First-principles data

At the r2SCAN ΔSCF on r2SCAN+rVV10 geometries level, a C atom (bonded to 3 H and Zn; one of 2 alike) of intact adsorbed ZnMe2 on clean (100)-oriented TiN surface (at a coverage of 0.86/nm²) (remark: not checked against measurements; the hole is probably overscreened in this small cell) shows a ΔBE(C 1s) + Φ(adsorbate-free surface), relative to C coordinated to 3 H and one Zn in gaseous ZnMe2 of -2.38 eV and a final-state (screening) part of the C 1s shift (relative to C bonded to 3 H and Zn in gaseous ZnMe2, after adding the adsorbate-free surface's work function) of -2.27 eV.

According to rev-vdW-DF2, cyclo[CH(SiI$_3$)CHCHCHCH]* on Si/Ti-terminated C54-type TiSi$_2$ (131) (cell axes a < b < c) (remark: some starts fell apart, so it may be short-lived) has a shortest I-Ti distance (adsorbate I, surface Ti) of 2.83 Å, a shortest C-Ti distance (adsorbate C, surface Ti) of 2.32 Å, a longest I-Si bond length in the adsorbate of 2.66 Å, a Si–C bond length in the adsorbate of 1.97 Å and a max. C-C bond length (adsorbate) of 1.50 Å.

At the DFT-LDA level, rutile-phase TiO$_2$ containing 1 In and 1 Sb in place of Ti atoms per 16 formula units (lowest-energy supercell configuration found, free of stress, orthorhombic Fmm2, undistorted rutile cell axes a ≤ b, single domain at 0 K, clamped cell) (remark: the same calculation in r2SCAN+rVV10 missed its lab check; the rutile cell can't hold a distortion that may lower it; functionals disagree on whether it's polar; the cell is polar, so this may be a frozen ferroelectric's response; undoped rutile TiO2 comes out much too soft) shows an effective dielectric constant along the b axis over a ±1 MV/cm field range of 203, a P$_{ind}$ along b at 1 MV/cm of 17.85 μC/cm2 and an energy stored per unit volume in a 1 MV/cm field parallel to b of 5.65 J/cm³.

At the PBEsol on HSE06 geometries level, a pair made of an oxygen vacancy and yttrium substituting for hafnium in ordered Hf$_{0.5}$Zr$_{0.5}$O$_2$ (Pc, #7) (polar orthorhombic phase, Hf and Zr in alternate (001) planes, charge 0, spin 1/2, on the O site with 2 Hf and 1 Zr at a mean 2.11 Å, about C1 symmetry, nucleus: O with 2 Hf at 2.02 to 2.21 Å and 1 Zr at 2.15 Å, 4.05 Å from the atom with the most spin) shows an isotropic hyperfine parameter a for ¹⁷O of -6.74 MHz, a uniaxial hyperfine constant b of the oxygen-17 nucleus (A∥ = a + 2b) of -1.86 MHz, a ¹⁷O NQCC of 1.45 MHz and a spin density integrated over the atom's Voronoi cell of 0.036 electrons.

According to r2SCAN meta-GGA, a Ga atom (bonded to 5 O; to 4 O without the defect; 2.52 Å from the defect) at interstitial H (charge +1; as a hydroxyl; nearest metals Ga at 2.5 Å, In at 2.6 Å, In at 2.8 Å, In at 2.8 Å and In at 3.1 Å) in amorphous multicomponent oxide with In, Ga and Zn cations in a mole ratio of 2:3:1 (remark: such values missed their lab check; a learned potential made the glass) has a quadrupole interaction constant C_Q of the ⁷¹Ga nucleus of -23.2 MHz and a η (EFG) of 0.54.

At the HSE06 on r2SCAN geometries level, an O atom (bonded to 3 In; 3.15 Å from the defect) at an O vacancy (charge +2; the missing O was bonded to 3 Ga; nearest metals Ga at 2.0 Å, Ga at 2.1 Å, Ga at 2.2 Å, In at 3.2 Å and Ga at 3.7 Å) in amorphous oxide of In and Ga in the atomic ratio 1:2 (remark: such values missed their lab check; a learned potential made the glass; includes a lasting rearrangement of the glass) shows a ¹⁷O quadrupolar coupling constant C_Q of 5.61 MHz.

At the transition-state theory on r2SCAN+rVV10 level, an isolated Co adatom on the bare NiAl(110) surface (remark: this method missed its lab check on barriers) shows a jump rate per path along the easiest diffusion direction at 25 °C of 4800 s⁻¹, a jump rate per path along the easiest diffusion direction at 100 °C of 290000 s⁻¹, a jump rate per path along the easiest diffusion direction at 250 °C of 3e+07 s⁻¹ and a jump rate per path along the easiest diffusion direction at 400 °C of 4.1e+08 s⁻¹.

At the r2SCAN + transition-state theory with a kT/h prefactor level, an O-vacancy defect near the SiO$_2$/Si$_{0.25}$Ge$_{0.75}$(001) interface, Si$_{0.25}$Ge$_{0.75}$ strain-free (0.1 Å into the Si0.25Ge0.75 from interface 1, total charge 0, reaction: Si-Si + HF → Si-F + H-Si) (remark: one path at one site in one model; an end point may not be fully relaxed; the path dips below its end; not checked against measurements) shows a common logarithm of the zero-point-corrected back-reaction rate in s⁻¹ at 125 °C of -7.8 and a common logarithm of the zero-point-corrected back-reaction rate in s⁻¹ at 400 °C of 0.9.

According to HSE06 hybrid DFT, an As dangling bond backed by one each of Al, Ga and In, with an O atom added, near the interface of Al$_2$O$_3$ on As-terminated In$_{0.5}$Ga$_{0.5}$As(001) (0.8 Å from interface 2 on the In$_{0.5}$Ga$_{0.5}$As side, bottom As-terminated In$_{0.5}$Ga$_{0.5}$As(001) surface in contact with Al$_2$O$_3$) (remark: one site in one model; shallow levels aren't counted; a lower structure may be missing; the passivant also bonds to other atoms) has an equilibrium trap charge state with the Fermi level at E$_v$ of In$_{0.5}$Ga$_{0.5}$As of 1 e and a q(E$_F$ = E$_{CBM}$), In$_{0.5}$Ga$_{0.5}$As of -1 e.

At the PBEsol on HSE06 geometries level, a pair made of nitrogen substituting for oxygen and germanium substituting for yttrium in C-type Y$_2$O$_3$ (charge +1, spin 1/2, on the Y site with 6 O at a mean 2.28 Å, about C1 symmetry, nucleus: O with 3 Y at 2.18 to 2.22 Å, 2.75 Å from the atom with the most spin) shows an isotropic hyperfine parameter a for ¹⁷O of -14.9 MHz, a uniaxial hyperfine constant b of the oxygen-17 nucleus (A∥ = a + 2b) of -17.8 MHz, a ¹⁷O NQCC of -1.78 MHz and a spin density integrated over the atom's Voronoi cell of 0.116 electrons.

At the transition-state theory on r2SCAN+rVV10 level, the reaction Si-H* + InMe2(dmp) → Si-InMe(dmp)* + CH4 (ligand exchange on a hydrogen-ended surface; dmp = 3-dimethylaminopropyl) on Si(100)-(2×1), with one H on each dimer atom (1.18 nm² cell) (remark: not checked against measurements) shows a common logarithm of the rate coefficient in s⁻¹ for reaction from the adsorbed state at T = 100 °C of -3.4, a common logarithm of the rate coefficient in s⁻¹ for reaction from the adsorbed state at T = 200 °C of 0.0, a common logarithm of the rate coefficient in s⁻¹ for reaction from the adsorbed state at T = 300 °C of 2.3 and a common logarithm of the rate coefficient in s⁻¹ for reaction from the adsorbed state at T = 400 °C of 3.9.

According to optB88-vdW//rev-vdW-DF2, the reaction SiH3N(CH3)2* → N(CH3)2* + SiH3* on Ru/Si-terminated CsCl-type RuSi(110) precovered with 7.2 Cl per nm² (periodic surface cell of 0.97 square nanometres) (remark: the same calculation in rev-vdW-DF2 missed its lab check on clean surfaces' barriers; the barrier may be too high, as the path starts above the reactants' lowest state; the layer rearranges into a higher form than its reference, and a lower one may exist; only an estimate, as no saddle converged) has an energy of the activated complex relative to the reactant in the gas phase of 1.71 eV and a transition-state energy relative to that on the clean surface, both referenced to the gas phase of 2.63 eV.

At the r2SCAN meta-GGA level, iridium at the coincidence interface joining Cu(111) to bcc Ta(110) (one solute per 0.78 nm² of interface, lattice-matched at 14:10 surface cells with a 10.2° twist, mismatch strain of 3.1% and -2.7% taken up by Ta) (remark: not checked against measurements; an idealized interface, with no sites tried inside the Ta) shows a segregation energy at the most stable site, relative to a substitutional site in bulk Cu (negative = favorable segregation) of -1.18 eV.

According to r2SCAN+rVV10, a shorted capacitor of polar (Pca21) Hf0.5Zr0.5O2 (001) between Ti-ended TiN(111) electrodes (8 cation planes thick, ordered alloy, rock-salt TiN strained to fit the film, abrupt single-domain model, polarization counted from cubic fluorite, with W in place of the metal of the electrode's first plane at its top interface, polarized toward the top interface, at the interface that the polarization points toward) (remark: not checked against measurements) has a number of contacts per unit area between film Hf and electrode W atoms of 12.6 per nm², a min. contact length (film Hf to electrode W) of 2.84 Å and a mean interfacial bond length between film Hf and electrode W of 3.21 Å.

At the RPBE on rescaled rev-vdW-DF2 geometries level, N at a subsurface interstitial site of Si-terminated NiSi$_2$(111) (nitrogen overlayer of 5.9 atoms/nm² (3 per cell), most loosely bound atom at its most stable interstitial site within a depth of 2.58 Å, others left adsorbed) (remark: the same calculation in rev-vdW-DF2 missed its lab check on pure metals; the layer reconstructs the surface, and other reconstructions may be lower) shows an energy relative to adsorbed N of 0.17 eV.

At the PBEsol ΔSCF on HSE06 geometries level, an Al atom (bonded to 4 O at 1.78 to 1.89 Å; 1.9 Å from the defect's centre; 2.9 Å into the amorphous Al2O3 from the interface) at an O vacancy (charge 0; 3.3 Å into the amorphous Al2O3 from the interface) in a stack of Al$_2$O$_3$ on In$_3$GaZn$_2$O$_8$ (both amorphous) (remark: atoms' shifts narrowly missed their lab check; one small model of the interface; the frozen core made Al's shifts 12% off in test molecules) shows an Al 2p chemical shift from the average binding energy in the bulk-like region of the amorphous Al$_2$O$_3$ in the absence of the defect of -0.47 eV, an initial-state (IS) core-level shift ΔE$_{IS}$ of Al 2p, with the mean binding energy inside the defect-free amorphous Al$_2$O$_3$ taken as zero of 0.14 eV and a screening contribution to the Al 2p binding-energy shift with respect to the average inside the a-Al$_2$O$_3$ without the defect of -0.61 eV.

At the r2SCAN+rVV10 level, the 180° domain wall on (010) in polar orthorhombic (Pca21) HfO2 (with the tetragonal pattern reversed and the polar layers in register, which is locally Pbca, strained across the polar axis by -1.5% along a and 0% along b) (remark: not checked against measurements) shows a barrier for the whole wall to move one step, with oxygen staying in its cation tetrahedron of 548.1 mJ/m², a critical field for rigid domain-wall motion at 0 K with oxygen remaining in its cation tetrahedron of 39 MV/cm and a polarisation change across the wall, with oxygen remaining in its cation tetrahedron of 112.6 μC/cm2.

At the harmonic transition-state theory on r2SCAN+rVV10//rev-vdW-DF2 level, the reaction N2O* → N2* + O* on Ru(0001) precovered with 9.8 O per nm² (1.02 nm² cell) (remark: the same calculation in rev-vdW-DF2 missed its lab check on clean surfaces' barriers; the barrier may be too high, as the path starts above the reactants' lowest state) shows a log10 of the forward rate constant in s⁻¹ at 200 °C of 7.4, a log10 of the forward rate constant in s⁻¹ at 300 °C of 8.2, a log10 of the forward rate constant in s⁻¹ at 400 °C of 8.8, a log10 of the backward rate constant in site⁻¹ s⁻¹ at 300 °C and unit coverages of -12.8 and a log10 of the reactive sticking coefficient at 300 °C, neglecting site blocking by the layer of -0.2.

According to r2SCAN ΔSCF on r2SCAN+rVV10 geometries, a surface O atom (bonded to 2 In, and to O of the adsorbate; 0.2 Å above the adsorbate-free surface's top heavy atom) beside adsorbed atomic O on bare bixbyite In2O3(111) (coverage 0.56 per nm²) (remark: a bond of the surface opens) has a binding energy E$_b$ of the oxygen 1s level with respect to the vacuum level of the surface without adsorbates (calibrated to one measured line) of 536.13 eV, an O 1s BE shift from the substrate signal of 1.19 eV, an initial-state part of BE(O 1s) − BE(substrate O 1s) of 0.58 eV and an O 1s XPS shift due to final-state effects, measured from the substrate's own peak of 0.61 eV.

According to r2SCAN meta-GGA, an O atom (bonded to 1 In and 2 Ga; 3.64 Å from the defect) at an O vacancy with one H 2.5 Å away (charge -1; as H on metal; the missing O was bonded to 2 In, 1 Ga and 1 Zn; the metals nearest to the vacant site are In at 1.8 Å, In at 1.9 Å, In at 2.7 Å, In at 3.3 Å and Ga at 3.6 Å) in amorphous multicomponent oxide with In, Ga and Zn cations in a mole ratio of 5:1:3 (remark: not checked against measurements; a learned potential made the glass; it may ionize in a larger cell; metals trap two of the electrons, and in HSE06 such forms are almost never as stable as charge +1; without the cell's charged background, about 0.2 eV higher per unit of positive charge; with the core hole its sign may differ) has an O 1s binding energy shift without final-state effects, relative to the O average in the defect-free film of -0.01 eV and a defect-induced initial-state shift in the O 1s binding energy of the same atom of -0.59 eV.

At the optB88-vdW on rev-vdW-DF2 geometries level, an ordered monolayer of the thiol C4H10S (R-SH → RS* + H*, R = butyl, H* on a surface anion) on clean h-La$_2$O$_3$(0001) surface (Γ = 2.99 molecules nm⁻², 2/cell) (remark: not checked against measurements; includes a rearrangement of the surface) shows an energy of reaction per attached molecule starting from the unfunctionalised substrate and the gas (negative if downhill) of -1.52 eV.

According to r2SCAN on HSE06 geometries, Zr on Al's site next to interstitial H in α-Al2O3 (R-3c) (charge +1, spin 1/2, about C1 symmetry, nucleus: Al with 6 O at 1.88 to 1.94 Å and 1 H at 1.95 Å, 1.95 Å from the atom with the most spin) (remark: this charge is never the stable one; the isotropic part lacks core polarization) has an isotropic ²⁷Al HFCC of -13.3 MHz and a ²⁷Al dipolar hyperfine coupling b (A$_∥$ = a$_{iso}$ + 2b) of 0.62 MHz.

According to binary-encounter-Bethe (BEB) theory on Hartree-Fock orbitals with an ωB97M-V threshold, gaseous SbEt2 (name: diethylantimony) (remark: this method missed its lab check) has a maximum total electron ionization cross section σ$_{max}$ of 16.1 Å².

At the r2SCAN meta-GGA level, La_Si in the vicinity of the Si$_4$O$_5$N$_2$/Si(001) interface (at a depth of 1.5 Å in amorphous Si$_4$O$_5$N$_2$ from interface 2, with 1 N and 3 O nearest neighbors) (remark: one site in one model; shallow levels aren't counted) shows an equilibrium charge state at E$_F$ = E$_{VBM}$ of Si of 0.00 e and a defect charge state with the Fermi level at the Si conduction band edge of -1 e.

According to r2SCAN meta-GGA, an In atom (bonded to 5 O and 1 H; to 5 O without the defect; 1.95 Å from the defect) at interstitial H (charge -1; as H on metal; nearest metals Zn at 1.6 Å, In at 1.9 Å, Zn at 2.4 Å, Zn at 3.1 Å and Zn at 3.4 Å) in amorphous oxide of In and Zn in the atomic ratio 1:3 (remark: not checked against measurements; a learned potential made the glass; usually not the lowest form at this charge; without the cell's charged background, about 0.2 eV higher per unit of positive charge; with the core hole its sign may differ) has an In 1s binding energy shift without final-state effects, relative to the In average in the defect-free film of -0.19 eV and a defect-induced initial-state shift in the In 1s binding energy of the same atom of 0.15 eV.

According to r2SCAN ΔSCF on HSE06 geometries, a Hf atom (bonded to 6 O at 2.07 to 2.53 Å and 1 Hf at 3.24 Å; 1.7 Å from the defect's centre; 1.4 Å into the monoclinic HfO2 from the interface) at an O vacancy (charge 0; 0.7 Å into the monoclinic HfO2 from the interface) in a stack of m-HfO$_2$(001)/a-SiO$_2$ heterostructure (remark: atoms' shifts narrowly missed their lab check; one small model of the interface; the frozen core made Hf's shifts 21% too large in test molecules) has an E$_B$(Hf 4f) − mean E$_B$(Hf 4f, interior of defect-free monoclinic HfO$_2$) of -0.67 eV.

At the r2SCAN meta-GGA level, an O atom (bonded to 1 Ga and 3 Zn; 3.27 Å from the defect) at an O vacancy (charge 0; the missing O was bonded to 2 Ga and 1 Zn; nearest metals Ga at 1.4 Å, Zn at 1.8 Å, Ga at 2.0 Å, Zn at 3.1 Å and Zn at 3.2 Å) in amorphous oxide of Ga and Zn in the atomic ratio 1:1 (remark: such values missed their lab check; a learned potential made the glass) shows a ¹⁷O quadrupolar coupling constant C_Q of -3.64 MHz and a η (EFG) of 0.42.

According to HISS, N on O's site with added H near the interface of amorphous SiO2 on amorphous InGaZnO4 (1.1 Å into the amorphous InGaZnO4 from interface 2) (remark: one site in one model; includes a wider rearrangement of the stack; an unsure charge correction; the passivant doesn't stay bonded at the defect; not checked against measurements) has an energy gain on capture of a free H atom (positive if bound), Fermi level at the a-InGaZnO$_4$ valence band maximum of 5.03 eV.

At the r2SCAN+rVV10 level, one Cl2 molecule in a-SiO$_2$ with OH:Si = 1:6 (Si$_{36}$O$_{75}$H$_6$ cell) (deepest energy well in a single cell, centered 3.03 Å from the closest atom of the undisturbed matrix, with a closest contact of 2.29 Å between Cl and H) (remark: not checked against measurements; the glass is a bond-switching model) shows an E$_{sol}$ (vs. free gas, < 0 if bound) of -0.62 eV and a ΔZPE of dissolution of 0.03 eV.

According to HSE06 on r2SCAN geometries, a Zn atom (bonded to 4 O; 3.78 Å from the defect) at an O vacancy holding one H (charge +1; as H on metal; the missing O was bonded to 2 In, 1 Ga and 1 Zn; nearest metals Zn at 2.0 Å, In at 2.2 Å, In at 2.3 Å, Ga at 2.5 Å and In at 3.3 Å) in amorphous In-Ga-Zn oxide (In:Ga:Zn = 1:2:1) (remark: such values missed their lab check; a learned potential made the glass) has a ⁶⁷Zn NQCC (C_Q) of 15.6 MHz.

According to r2SCAN meta-GGA, Ti$_2$N (P4$_2$/mnm, #136) (anti-rutile-type structure, in tension along [001], other stresses relaxed) has a smallest titanium–nitrogen separation at maximum stress between atoms that were neighbours at zero strain of 1.92 Å and a longest Ti-N distance at maximum stress among pairs that are neighbours in the undeformed lattice of 2.37 Å.

According to RPBE on r2SCAN geometries, amorphous TaN with one added Ti atom (initially placed in the largest voids and relaxed, averaged over sites) (remark: the same calculation in r2SCAN missed its lab check; a learned potential made the glass; an estimate, as the glass settled further at some sites; single hops understate the barrier to diffusion) has a saddle-point energy of the lowest-barrier hop relative to bulk Ti of 0.80 eV.